Calculated properties

MACE-MPA-0 (machine-learned potential) run on monoclinic Cs2TlInO4 [P2/m, #10] finished: volume = 18 Å³ per atom